Simulation summary

## low-density a-InGaZnO4 (ρ = 5.53 g/cm³), 23 O atoms (those within 4 Å of the defect) at an O vacancy holding two H (charge 0; as two H on metals; the missing O was bonded to 3 In and 1 Ga; nearest metals Ga at 1.9 Å, In at 2.3 Å, In at 2.4 Å, In at 2.8 Å and Zn at 3.3 Å)
r2SCAN results
remark: not checked against measurements; a learned potential made the glass; includes a lasting rearrangement of the glass
average initial-state O 1s BE shift vs. the same atoms in the defect-free cell: -0.07 eV

## amorphous Ga-Zn oxide (Ga:Zn = 5:1), 12 O atoms (those within 4 Å of the defect) at an O vacancy (charge 0; the missing O was bonded to 3 Ga; nearest metals Ga at 1.5 Å, Ga at 1.5 Å, Ga at 2.0 Å, Ga at 3.2 Å and Zn at 3.3 Å)
r2SCAN results
remark: not checked against measurements; a learned potential made the glass
average initial-state O 1s BE shift vs. the same atoms in the defect-free cell: -0.27 eV